DFT results

[GGA-PBEsol] ClCsF6 (R-3m, no. 166), -2% uniaxial deformation along [11-20]: energy relative to the unstrained cell = 0.265 meV/atom, uniaxial stress, positive in tension = -0.226 GPa
[PET-OMat-S (machine-learned potential)] ordered Cs0.25K0.25Rb0.5LiTe (I4mm, no. 107), +1.5% (001) biaxial strain, out-of-plane dimension fixed: energy relative to the unstrained cell = 1.887 meV/atom, mean in-plane stress, positive in tension = 0.593 GPa
[CHGNet 0.3.0 (machine-learned potential)] stannite copper cadmium tin selenide (I-42m, no. 121), (100) plane strained biaxially by -2.4%: energy relative to the unstrained cell = 1.441 meV/atom, mean in-plane stress, positive in tension = -0.390 GPa
[GGA-PBEsol] As4Ga2SiZn (I-42m, no. 121), (100) plane strained biaxially by +1%: energy relative to the unstrained cell = 1.572 meV/atom, mean in-plane stress, positive in tension = 1.133 GPa
[Stillinger-Weber (force field)] zinc sulfide (P63mc, no. 186), (0001) plane strained biaxially by +2%: energy relative to the unstrained cell = 4.565 meV/atom, mean in-plane stress, positive in tension = 1.882 GPa
[r²SCAN] ordered Mg0.5Cd0.25Zn0.25Se (P-4m2, no. 115), +2% (110) biaxial strain, out-of-plane dimension fixed: energy relative to the unstrained cell = 7.143 meV/atom, mean in-plane stress, positive in tension = 2.111 GPa
[GAM] P3PbSbSn2Zn (P1, no. 1), (100) plane strained biaxially by +0.5%: energy relative to the unstrained cell = 0.225 meV/atom, mean in-plane stress, positive in tension = 0.276 GPa
[r²SCAN] In3GaTeS3 (Pm), +1.5% biaxial strain in the (001) plane, other dimensions held: energy relative to the unstrained cell = 1.826 meV/atom, mean in-plane stress, positive in tension = 0.712 GPa